DFT results

Sr₂AuZn (space group P2₁/m) by r2SCAN => unit-cell edge length a 6.295 Å, length of lattice vector b 4.522 Å, cell length c 9.016 Å, crystal density 5.982 g/cm^3, mean nearest-neighbour distance 2.988 Å, β angle of the conventional unit cell 108.8 deg
BiSb3As4Se4 (space group Cm) by HSE06+D3(BJ) => computed VBM–CBM gap 0.00 eV